DFT results

At the LDA level, BaAl2B2O7 (space group R32) (remark: doubtful: it includes the strain energy of another functional's geometry) shows an enthalpy of formation of -3.14 eV atom⁻¹.
According to r2SCAN, Mg2Cd4S2TeSe3 (space group C2) has an enthalpy of formation of -0.86 eV atom⁻¹.
At the AM05 level, Ba3Sr3SnPb2Ge3 (space group C2) (remark: doubtful: it includes the strain energy of another functional's geometry) shows an enthalpy of formation of -0.66 eV atom⁻¹.
At the SevenNet-l3i5 (machine-learned potential) level, Rh2ZnIn2 intermetallic (space group P4/mbm) shows an enthalpy of formation of -0.38 eV atom⁻¹.
At the r2SCAN level, Zr4NbGa3 (space group I4/mcm) shows an enthalpy of formation of -0.58 eV atom⁻¹.
According to r2SCAN, Y3PdZn2 intermetallic (space group P4/mmm) has an enthalpy of formation of -0.58 eV atom⁻¹.
According to HSE06, lanthanum cobalt aluminum silicide (La3CoAl3Si2) (space group P-62m) (remark: doubtful: it includes the strain energy of another functional's geometry) has an enthalpy of formation of -0.59 eV atom⁻¹.
At the optB88-vdW level, Cs4Pb2Cl4IBr3 (space group Amm2) shows an enthalpy of formation of -2.02 eV atom⁻¹.
At the PET-OMat-S (machine-learned potential) level, Ti12Hf3In intermetallic (space group Imm2) shows an enthalpy of formation of 0.01 eV atom⁻¹.
At the PET-OMat-S (machine-learned potential) level, Sc4CSe3 (space group I4/mmm) shows an enthalpy of formation of -1.32 eV atom⁻¹.
At the PBEsol level, U2Pd2Sn intermetallic (space group P4/mbm) shows an enthalpy of formation of -0.14 eV atom⁻¹.
According to MS2, CaPdO3 (space group Cmcm) has an enthalpy of formation of -1.74 eV atom⁻¹.